{"compound": "α-cristobalite SiO2(101) with a single-silanol density of 4.9 nm⁻²", "system": "reaction OH* + EtOH → OEt* + H2O (surface group's replacement), 1.63 nm² cell", "method": "transition-state theory on HSE06-D3(BJ)//r2SCAN+rVV10", "remark": "not checked against measurements", "log10(r/s⁻¹) per free site from the gas at 1 Torr and 100 °C": -8.7, "log10(r/s⁻¹) per free site from the gas at 1 Torr and 200 °C": -6.8, "log10(r/s⁻¹) per free site from the gas at 1 Torr and 300 °C": -5.6, "log10(r/s⁻¹) per free site from the gas at 1 Torr and 400 °C": -4.7, "base-10 log of the elementary-step rate constant, in s⁻¹, from the adsorbed initial state at 100 °C": -7.1, "base-10 log of the elementary-step rate constant, in s⁻¹, from the adsorbed initial state at 200 °C": -3.1}
{"compound": "monolayer WSe2", "system": "etch step Cl2(g) → Cl (held as an anion, near the surface but with no covalent bond to it) + Cl (on 1 Se) (Cl2 breaking its Cl-Cl bond), 1.51 nm² cell", "method": "transition-state theory on RPBE//r2SCAN+rVV10", "remark": "not checked against measurements", "log10(r/s⁻¹) for barrier crossing per vacant site from the gas at 1 Torr and 25 °C": -21.2, "log10(r/s⁻¹) for barrier crossing per vacant site from the gas at 1 Torr and 250 °C": -10.9, "log10(r/s⁻¹) for barrier crossing per vacant site from the gas at 1 Torr and 600 °C": -5.3}
{"compound": "OH-terminated α-Al2O3(0001) with a bridging-OH coverage of 15.3 per nm²", "system": "reaction (O)2AlEt* + H2O → (O)2Al(OH)* + C2H6 (co-reactant's ligand exchange; following O-H* + AlEt3 → O-AlEt2* + C2H6 and then O-H* + O-AlEt2* → (O)2AlEt* + C2H6; the grafted Al is bonded to two O and one OH of the surface), 1.37 nm² cell", "method": "transition-state theory on r2SCAN+rVV10", "remark": "this method missed its lab check on barriers", "log10(rate/s⁻¹) per free site from the gas at 1 Torr, 100 °C": -1.9, "log10(rate/s⁻¹) per free site from the gas at 1 Torr, 200 °C": -1.0, "log10(rate/s⁻¹) per free site from the gas at 1 Torr, 300 °C": -0.3, "log10(rate/s⁻¹) per free site from the gas at 1 Torr, 400 °C": 0.2, "log10[k(100 °C)/s⁻¹], starting from the adsorbed state": 0.2, "log10[k(200 °C)/s⁻¹], starting from the adsorbed state": 2.9}
{"compound": "Ge(110), with one F on each top Ge atom", "system": "etch step (*Ge)GeF3 + Br(g) → *Ge• + GeBrF3(g) (Br• breaking the last Ge-Ge back bond; once the site has reacted with 2 F2), 1.36 nm² cell", "method": "transition-state theory on HSE06-D3(BJ)//r2SCAN+rVV10 with a ωB97M-V cluster correction", "remark": "r2SCAN+rVV10 missed its lab check on barriers; semilocal DFT tends to lower or remove radicals' barriers; without the halogen atom's spin-orbit coupling", "log10(rate/s⁻¹) per free site, from the gas at 1 Torr and 25 °C": -0.3, "log10(rate/s⁻¹) per free site, from the gas at 1 Torr and 250 °C": 1.6, "log10(rate/s⁻¹) per free site, from the gas at 1 Torr and 600 °C": 2.6}
{"compound": "(2×1) Si0.5Ge0.5(100) with one chlorine atom chemisorbed on each atom of the surface dimers", "system": "etch step (*Si)2SiCl2 + HCl(g) → (*Si)SiCl3 + *SiH (HCl breaking the Si-Si back bond; once the site has reacted with 1 HCl), at the Si that starts bonded to Cl at 2.06, Cl at 2.07, Si at 2.36 and Si at 2.38 Å, whose 2.38 Å bond breaks, 1.22 nm² cell", "method": "transition-state theory on HSE06-D3(BJ)//r2SCAN+rVV10", "remark": "r2SCAN+rVV10 missed its lab check on barriers; includes the strain of a crowded layer; one random arrangement of the alloy; other bonds change too", "log10(r/s⁻¹) for barrier crossing per vacant site from the gas at 1 Torr and 25 °C": -25.0, "log10(r/s⁻¹) for barrier crossing per vacant site from the gas at 1 Torr and 250 °C": -13.3, "log10(r/s⁻¹) for barrier crossing per vacant site from the gas at 1 Torr and 600 °C": -6.9, "log base 10 of the per-second reaction rate constant of the adsorbed species at 25 °C": -19.6, "log base 10 of the per-second reaction rate constant of the adsorbed species at 250 °C": -6.9}
{"compound": "unpassivated MgO(100) surface", "system": "reaction Si2Cl6 → SiCl3* + SiCl3* (dissociative adsorption; SiCl3 = trichlorosilyl), 1.41 nm² cell", "method": "transition-state theory on RPBE//r2SCAN+rVV10", "remark": "r2SCAN+rVV10 missed its lab check on barriers", "log10(rate/s⁻¹) per free site from the gas at 1 Torr, 300 °C": -14.4, "log10(rate/s⁻¹) per free site from the gas at 1 Torr, 400 °C": -12.2}
{"compound": "anatase TiO2(001) surface hydroxylated with 4.7 singly coordinated (terminal) OH per nm²", "system": "reaction OH* + H2S → SH* + H2O (surface group's replacement), 1.28 nm² cell", "method": "transition-state theory on RPBE//r2SCAN+rVV10", "remark": "not checked against measurements", "log10(rate/s⁻¹) per free site from the gas at 1 Torr, 100 °C": -13.5, "log10(rate/s⁻¹) per free site from the gas at 1 Torr, 200 °C": -10.2, "log10(rate/s⁻¹) per free site from the gas at 1 Torr, 300 °C": -8.0, "log10(rate/s⁻¹) per free site from the gas at 1 Torr, 400 °C": -6.5}
{"compound": "clean Si(111)-2×2 adatom surface", "system": "reaction Si2Cl6(g) → Si2Cl5* + Cl* (dissociative adsorption; Si2Cl5 goes to the Si rest atom and Cl to the Si adatom) at an adatom and the nearest rest atom (bare Si and bare Si), 1.54 nm² cell", "method": "transition-state theory on rev-vdW-DF2//r2SCAN+rVV10", "remark": "r2SCAN+rVV10 missed its lab check on barriers", "log10(rate/s⁻¹) per free site from the gas at 1 Torr, 400 °C": 2.0, "log10(rate/s⁻¹) per free site from the gas at 1 Torr, 600 °C": 1.6, "log10(rate/s⁻¹) per free site from the gas at 1 Torr, 800 °C": 1.4, "log10(rate/s⁻¹) per free site from the gas at 1 Torr, 1000 °C": 1.3, "log10[k(400 °C)/s⁻¹], starting from the adsorbed state": 10.5, "log10[k(600 °C)/s⁻¹], starting from the adsorbed state": 10.8}
{"compound": "clean (0001) surface of AlN with aluminum adatoms in a 2×2 pattern", "system": "reaction AsH3(g) → AsH2* + H* (dissociative adsorption; AsH2 goes to the Al rest atom and H to the Al adatom) at an adatom and the nearest rest atom (bare Al and bare Al), 1.00 nm² cell", "method": "transition-state theory on r2SCAN+rVV10", "remark": "this method missed its lab check on barriers; one fragment hasn't reached its own site", "log10(r/s⁻¹) per free site from the gas at 1 Torr and 1350 °C": 4.4, "log10(r/s⁻¹) per free site from the gas at 1 Torr and 1600 °C": 4.2, "base-10 log of the elementary-step rate constant, in s⁻¹, from the adsorbed initial state at 1100 °C": 11.5, "base-10 log of the elementary-step rate constant, in s⁻¹, from the adsorbed initial state at 1350 °C": 11.8, "base-10 log of the elementary-step rate constant, in s⁻¹, from the adsorbed initial state at 1600 °C": 12.0}
{"compound": "(100) face of β-ZrF4", "system": "ligand transfer F* + SiHCl(CH3)2 → H* + SiFCl(CH3)2, which hands H to a top Zr atom (originally bonded to 6 F), 1.54 nm² cell", "method": "transition-state theory on RPBE//r2SCAN+rVV10", "remark": "r2SCAN+rVV10 missed its lab check on barriers; a lower path may exist", "log10(rate/s⁻¹) per free site, from the gas at 1 Torr and 150 °C": -15.8, "log10(rate/s⁻¹) per free site, from the gas at 1 Torr and 250 °C": -12.8, "log10(rate/s⁻¹) per free site, from the gas at 1 Torr and 350 °C": -10.8}
{"compound": "clean TiC(100) slab", "system": "etch step SF6(g) → 2 F (each on 1 Ti) + SF4 (on 1 Ti), where the SF4 is held only through its F, with no bond from its S to the surface (SF6 breaking its S-F bond), 1.21 nm² cell", "method": "transition-state theory on RPBE//r2SCAN+rVV10", "remark": "not checked against measurements; a lower path may exist", "log10(rate/s⁻¹) per free site, from the gas at 1 Torr and 25 °C": -3.8, "log10(rate/s⁻¹) per free site, from the gas at 1 Torr and 250 °C": -0.6, "log10(rate/s⁻¹) per free site, from the gas at 1 Torr and 600 °C": 1.4}
{"compound": "(0001) face of beta-Si3N4 bearing 6.0 fluorine atoms and 6.0 NH groups per square nanometer", "system": "etch step H(g) → H (on the site's own Si), with the surface's N-Si parted (the first reaction of H• near the Si-N back bond (to *NH) of (*N)2(*NH)SiF), 1.50 nm² cell", "method": "transition-state theory on HSE06-D3(BJ)//r2SCAN+rVV10 with a CCSD(T) cluster correction", "remark": "this method missed its lab check on barriers; a lower path may exist; another bond may react more easily; semilocal DFT tends to lower or remove radicals' barriers; the saddle may be that of another motion", "log10(r/s⁻¹) for barrier crossing per vacant site from the gas at 1 Torr and 25 °C": -28.9, "log10(r/s⁻¹) for barrier crossing per vacant site from the gas at 1 Torr and 250 °C": -14.6, "log10(r/s⁻¹) for barrier crossing per vacant site from the gas at 1 Torr and 600 °C": -7.0}